FeB-type ZrSi by r²SCAN => interband ε_2 at 0.5 eV 60, interband ε_2 at 0.75 eV 46, interband ε_2 at 1 eV 38, interband ε_2 at 1.25 eV 31, interband ε_2 at 1.5 eV 26, interband ε_2 at 2 eV 18
ZrRhCu4 (F-43m) by r²SCAN => interband ε_2 at 3 eV 11, interband ε_2 at 5 eV 7.1
Y3Mg3RhPtCu (P-6) by r²SCAN => interband ε_2 at 0.5 eV 88, interband ε_2 at 0.75 eV 60, interband ε_2 at 1 eV 38, interband ε_2 at 1.25 eV 29, interband ε_2 at 1.5 eV 21, interband ε_2 at 2 eV 17
hafnium titanium carbide (HfTi5C4) (C2/m) by r²SCAN => interband ε_2 at 0.5 eV 55, interband ε_2 at 0.75 eV 39, interband ε_2 at 1 eV 31, interband ε_2 at 1.25 eV 27, interband ε_2 at 1.5 eV 22, interband ε_2 at 2 eV 14
intermetallic Ni7Cu (Fm-3m) by r²SCAN => interband ε_2 at 3 eV 9.6, interband ε_2 at 5 eV 3.9
strontium gold antimonide (Sr3Au2Sb2) (C2/m) by r2SCAN+rVV10 => interband ε_2 at 0.5 eV 12, interband ε_2 at 0.75 eV 7.6, interband ε_2 at 1 eV 7.0, interband ε_2 at 1.25 eV 10, interband ε_2 at 1.5 eV 12, interband ε_2 at 2 eV 7.0
intermetallic CeZn (Pm-3m) by r²SCAN => interband ε_2 at 0.5 eV 48, interband ε_2 at 0.75 eV 42, interband ε_2 at 1 eV 47, interband ε_2 at 1.25 eV 36, interband ε_2 at 1.5 eV 24, interband ε_2 at 2 eV 21
intermetallic Sc2Zn15Ga2 (R-3m) by r²SCAN => interband ε_2 at 3 eV 25, interband ε_2 at 5 eV 5.0
SrPd5Si2 (Immm) by r²SCAN => interband ε_2 at 0.5 eV 50, interband ε_2 at 0.75 eV 45, interband ε_2 at 1 eV 33, interband ε_2 at 1.25 eV 25, interband ε_2 at 1.5 eV 24, interband ε_2 at 2 eV 17
strontium iridium germanide (Sr3Ir2Ge3) (Cmcm) by r²SCAN => interband ε_2 at 0.5 eV 74, interband ε_2 at 0.75 eV 42, interband ε_2 at 1 eV 20, interband ε_2 at 1.25 eV 14, interband ε_2 at 1.5 eV 11, interband ε_2 at 2 eV 11
intermetallic Ti3NbRh2 (P4/mmm) by r²SCAN => interband ε_2 at 3 eV 21, interband ε_2 at 5 eV 12
intermetallic Y2IrZn (P21/m) by r²SCAN => interband ε_2 at 0.5 eV 82, interband ε_2 at 0.75 eV 50, interband ε_2 at 1 eV 36, interband ε_2 at 1.25 eV 27, interband ε_2 at 1.5 eV 19, interband ε_2 at 2 eV 13
intermetallic CaLaAuGa (F-43m) by r²SCAN => interband ε_2 at 0.5 eV 40, interband ε_2 at 0.75 eV 29, interband ε_2 at 1 eV 24, interband ε_2 at 1.25 eV 18, interband ε_2 at 1.5 eV 18, interband ε_2 at 2 eV 21
rhodium palladium silicide (Rh2PdSi2) (P4/mbm) by r²SCAN => interband ε_2 at 0.5 eV 60, interband ε_2 at 0.75 eV 34, interband ε_2 at 1 eV 27, interband ε_2 at 1.25 eV 25, interband ε_2 at 1.5 eV 22, interband ε_2 at 2 eV 8.9
intermetallic IrPdSn4 (P4/mmm) by r²SCAN => interband ε_2 at 3 eV 13, interband ε_2 at 5 eV 9.6
Pt8Zn2Sb (C2/m) by r²SCAN => interband ε_2 at 3 eV 13, interband ε_2 at 5 eV 6.8